Simulation summary

| Formula | Symmetry | Case | Theory | Remark | Result |
|---|---|---|---|---|---|
| silicon (001) (clean, 2x1 reconstruction) | - | band of the torsion of SiH2 bonded to Si (mixed with the rock of SiH2 bonded to Ge and Si; Ge-Si stretch of SiH2 bonded to Ge and Si; the higher in wavenumber of 2 such; one mode per cell) at the reacting site after the step Si2H6(g) → Si2H5* + H* (at the two atoms of one dimer (bare Si and bare Ge)), 2.4 nm² supercell | PBEsol | the product may have lower forms | ω_harm 344 cm^-1 |
| Zr2SbP | P63/mmc | r2SCAN structure | PBEsol | - | average carrier speed at the Fermi level 4.63 ×10⁵ m/s |
| amorphous mixed oxide of indium, gallium and zinc in the atomic proportions 2:1:1 | - | Zn atom (bonded to 4 O at 1.92 to 2.16 Å), pristine, quenched model 2 | r²SCAN | such values missed their lab check; a learned potential made the glass; the sign means little, as η is near 1 | ⁶⁷Zn quadrupole coupling constant (C_Q) -26.2 MHz; EFG tensor asymmetry 0.98 |
| homogeneous gas-phase silylation step WOF4 + Si2H6 → WO(SiH3)F3 + SiH3F | - | - | ωB97X-D3(BJ) | - | r(W–Si) for the bond formed in the first product 2.57 Å; first-product Mayer bond order for the newly created W–Si bond 0.94; Hirshfeld charge of W in the first product 0.81 e; Si-F distance (new bond, second product) 1.61 Å; MBO(Si–F) for the new bond in the second product 1.06; q_Hirshfeld(Si) in product 2 0.43 e |
| pristine Cu(111) | - | tetrakis(ethylmethylamido)hafnium adsorbed on a full inhibitor layer of butanethiol (bound by BuSH → C4H9S* + ½ H2; 6.1 per nm²), lateral cell area 1.48 nm², under 10 Pa of gas | transition-state theory on rev-vdW-DF2//r2SCAN+rVV10 | not checked against measurements; with estimated vibrations | log10 θeq of the intact molecule at 250 °C, neglecting reactions -12.4 |
| a-SiO2 with 4.1 OH/nm² | - | etch step (*O)2SiF2 + HCl(g) + H2O(g) → (*O)SiClF2 + *OH + H2O(g) (HCl breaking the Si-O back bond, with H2O as the proton's relay; once the site has reacted with 1 HF), one Si at the site coordinated before the step to F at 1.57 and 1.58 Å and O at 1.59 and 1.61 Å, 1.45 nm² simulation cell | rev-vdW-DF2//r2SCAN+rVV10 | not checked against measurements; one patch of a glass that a learned potential made; one site of one small amorphous model; the surface is metastable, as it has a lower form | total adsorption energy of both molecules before reaction, negative if bound -1.17 eV; reaction energy from the separated reactants to the separated products -0.03 eV; reaction energy ΔE = E(separated products) − E(separated reactants), best site found -0.11 eV; reaction energy from the separated reactants to the adsorbed products, before desorption -0.48 eV; desorption energy of the gaseous reaction product 0.44 eV |
| monoclinic Ga2O3 | - | pair made of an O interstitial and an O interstitial (O(i)–O(i)), charge +1, spin 1/2, about C1 symmetry, nucleus: Ga with 6 O at 1.91 to 2.04 Å, 2.02 Å from the atom with the most spin | DD-PBE0 on HSE06 geometries | this charge is never the stable one | ⁶⁹Ga nuclear quadrupole coupling eQV_zz/h 13.6 MHz; Voronoi spin population of the atom -0.001 electrons |
| α-In2Se3-type Ga2S3 monolayer | - | subjected to -1% biaxial strain, after structural optimization of a polar input geometry, tetracoordinate metal beneath hexacoordinate metal | r2SCAN+rVV10 | not checked against measurements | closest Ga–S contact around 4-coordinate Ga 2.19 Å; maximum Ga-S distance for Ga with 4 neighbors 2.31 Å; closest Ga–S contact around 6-coordinate Ga 2.35 Å; maximum Ga-S distance for Ga with 6 neighbors 2.57 Å |